Computed values

PBEsol predicts that the band of the O-H stretch of OH bonded to Si (one mode per cell) at the reacting site before the step O-SiMe3* + AlMe3 → O-AlMe2* + SiMe4 (earlier: SiMe3(NMe2) binds at O-H and loses NMe2 as HNMe2) on α-cristobalite SiO2(101) with a single-silanol density of 4.9 nm⁻² (supercell cross-section 1.6 nm²) (remark: not checked against measurements) has an infrared intensity (per cell, field normal to the surface) of 32 km/mol.
PBEsol ΔSCF on r2SCAN+rVV10 geometries predicts that a surface O atom (bonded to 2 H and Hf; donating an H bond to O; 3.0 Å below the adsorbate-free surface's top heavy atom) beside reacted SiBr4 (split into Br3Si (on O) and Br (on Hf)) on amorphous HfO2 with 6.7 OH per nm² (coverage 0.84 per nm²) (remark: its lab check passed, but had no case like this; one small patch, and a learned potential made the glass; other products may be lower) has a core-level O 1s binding energy (from the vacuum level of the adsorbate-free surface, calibrated to one measured line) of 537.24 eV and a core-level O 1s binding-energy shift (relative to the substrate's own line) of 2.73 eV.